## Li17CoO18 (lithium cobalt oxide) (C2, #5), middle pair
HSE06 results
shortest Co–Co distance: 2.968 Å